First-principles data

Crystal, Space group, Case, Method, Remark, Result
Zn₂CaSrAs₃, P1̄, "neutral zinc on the arsenic site (Zn_As) (7-fold site), vs. pure elements, 28 atoms/cell", rev-vdW-DF2, doubtful: it includes the strain energy of another functional's geometry, energy of formation 2.13 eV
SnTi₅, -, "(100)-oriented slab, thickness: approx. 8 Å", HISS, -, theoretical Eg 0.00 eV
Zr₃MgC₂, P6₃/mmc, "nitrogen at the carbon position (N_C), 1 out of 12", r2SCAN, -, lattice parameter a 3.340 angstrom; c-axis lattice parameter 21.22 angstrom; average distance from the dopant site to its 6 nearest neighbors 2.311 angstrom; relative change in volume per atom -0.595 %
NbZr₃Te₈, R3̄m, "freestanding sheet, 2 monolayers", r2SCAN, doubtful, density of states N(E) averaged over approximately EF ± 0.2 eV 0.255 states/eV per atom